DFT results

Within RPBE, tantalum nitride (P-62m) (ε phase, tension parallel to [10-10] under uniaxial-stress conditions) is found to have a σ_true at 15% tensile strain of 41.9 GPa, a σ_true at 17.5% tensile strain of 44.6 GPa, a σ_true at 20% tensile strain of 45.7 GPa and a σ_true at 22.5% tensile strain of 44.6 GPa.
Within DFT-r2SCAN, silica (P41212) (tetragonal α-cristobalite, [110] tension, other five stress components relaxed) (remark: the structure may change to another form before the highest stress; past the first instability in r2SCAN) is found to have a σ_true at 15% tensile strain of 10.0 GPa, a σ_true at 15.3% tensile strain of 10.4 GPa, a σ_true at 15.6% tensile strain of 10.8 GPa, a σ_true at 16.2% tensile strain of 11.5 GPa, a σ_true at 17.5% tensile strain of 13.1 GPa and a σ_true at 20% tensile strain of 16.6 GPa.
An ordered substitutional alloy with Sc occupying 1/16 of the Mo sites in molybdenum (Im-3m) (charge-neutral Mo15Sc cell with Pm-3m symmetry, uniaxial tensile loading along [100], all other stress components relaxed to zero) was studied in RPBE, where its σ_true at 13.2% tensile strain equals 25.0 GPa, its σ_true at 15% tensile strain equals 24.6 GPa and its σ_true at 17.5% tensile strain equals 23.3 GPa.
Within RPBE, hafnium (P63/mmc) (tensile loading in the [2-1-10] direction, uniaxial stress state) is found to have a σ_true at 10% tensile strain of 4.83 GPa.
An ordered alloy with Te on 1 of 8 N sites in AlN (P63mc) (wurtzite structure, neutral Al8N7Te cell of symmetry P3m1, in tension along [0001], other stresses relaxed) was studied in DFT-r2SCAN, where its σ_true at 1% tensile strain equals 3.21 GPa, its σ_true at 2.5% tensile strain equals 7.87 GPa, its σ_true at 5% tensile strain equals 15.0 GPa, its σ_true at 6.2% tensile strain equals 18.0 GPa, its σ_true at 7.5% tensile strain equals 20.7 GPa and its σ_true at 8.8% tensile strain equals 22.3 GPa.
An ordered substitutional alloy with La occupying 1/16 of the W sites in tungsten (Im-3m) (charge-neutral W15La cell with Pm-3m symmetry, uniaxial tensile loading along [100], all other stress components relaxed to zero) was studied in DFT-r2SCAN, where its σ_true at 15% tensile strain equals 24.3 GPa.
barium stannate (Pm-3m) (cubic perovskite, uniaxial tensile stress along [100], all other stress components zero) was studied in RPBE, where its σ_true at 1% tensile strain equals 1.82 GPa, its σ_true at 2.5% tensile strain equals 4.21 GPa and its σ_true at 5% tensile strain equals 7.44 GPa.
AlTi2N (P63/mmc) (MAX phase, uniaxial tension along [10-10], all other stress components relaxed) was studied in DFT-PBEsol, where its σ_true at 15% tensile strain equals 24.3 GPa, its σ_true at 17.5% tensile strain equals 25.4 GPa, its σ_true at 20% tensile strain equals 26.1 GPa, its σ_true at 22.5% tensile strain equals 26.2 GPa, its σ_true at 25% tensile strain equals 26.2 GPa and its σ_true at 27.5% tensile strain equals 26.2 GPa.
titanium disilicide (Cmcm) (C49 structure, axes a < c < b, uniaxial tension along [010], other stresses relaxed) was studied in RPBE, where its σ_true at 27.5% tensile strain equals 18.8 GPa.
Within DFT-PBEsol, vanadium carbide (Fm-3m) (tensile loading in the [100] direction, uniaxial stress state) (remark: past the first instability in r2SCAN) is found to have a σ_true at 5% tensile strain of 25.0 GPa, a σ_true at 7.5% tensile strain of 32.7 GPa, a σ_true at 10% tensile strain of 38.0 GPa, a σ_true at 12.5% tensile strain of 41.2 GPa, a σ_true at 15% tensile strain of 42.7 GPa and a σ_true at 17.5% tensile strain of 43.0 GPa.
Within DFT-PBEsol, an ordered substitutional alloy with Zn occupying 1/16 of the Ru sites in ruthenium (P63/mmc) (P-6m2 Ru15Zn cell, zero net charge, [0001] tensile loading, transverse and shear stresses relaxed) is found to have a σ_true at 13.8% tensile strain of 34.2 GPa, a σ_true at 15% tensile strain of 34.1 GPa and a σ_true at 17.5% tensile strain of 32.9 GPa.
Within DFT-PBEsol, germanium telluride (R3m) (polar rhombohedral phase, uniaxial tensile stress along [10-11], lateral stresses relaxed) is found to have a σ_true at 1% tensile strain of 0.47 GPa, a σ_true at 2.5% tensile strain of 1.10 GPa, a σ_true at 5% tensile strain of 1.89 GPa, a σ_true at 7.5% tensile strain of 2.48 GPa, a σ_true at 10% tensile strain of 2.88 GPa and a σ_true at 12.5% tensile strain of 3.14 GPa.
Within RPBE, nickel disilicide (Fm-3m) (CaF2-type, under uniaxial tensile stress along [100]) (remark: past the first instability in r2SCAN) is found to have a σ_true at 55% tensile strain of 26.0 GPa, a σ_true at 57.5% tensile strain of 26.3 GPa, a σ_true at 60% tensile strain of 26.5 GPa, a σ_true at 62.5% tensile strain of 26.6 GPa, a σ_true at 65% tensile strain of 26.5 GPa and a σ_true at 67.5% tensile strain of 26.3 GPa.
Within r2SCAN+rVV10, phosphorus (Cmce) (black-phosphorus type, lattice parameters a < c < b, tensile strain along [010] with other stresses relaxed) (remark: past the first instability in r2SCAN+rVV10) is found to have a σ_true at 7.5% tensile strain of 1.95 GPa, a σ_true at 10% tensile strain of 2.13 GPa, a σ_true at 12.5% tensile strain of 2.14 GPa and a σ_true at 15% tensile strain of 2.06 GPa.
silicon carbide (F-43m) (constant hydrostatic P = 8 GPa, tension ∥ [100], other σij relaxed, σ and ε referenced to the state under P alone) was studied in RPBE, where its σ_true at 30% tensile strain equals 96.3 GPa, its σ_true at 32.5% tensile strain equals 98.2 GPa, its σ_true at 35% tensile strain equals 97.7 GPa and its σ_true at 37.5% tensile strain equals 95.2 GPa.
boron arsenide (F-43m) (uniaxial tension along [111] superimposed on a constant hydrostatic tensile stress of 2 GPa, other stress components relaxed, stress and strain relative to the hydrostatic state) was studied in DFT-PBEsol, where its σ_true at 1% tensile strain equals 3.14 GPa, its σ_true at 2.5% tensile strain equals 7.54 GPa, its σ_true at 5% tensile strain equals 14.1 GPa, its σ_true at 7.5% tensile strain equals 19.4 GPa, its σ_true at 10% tensile strain equals 23.5 GPa and its σ_true at 12.5% tensile strain equals 26.1 GPa.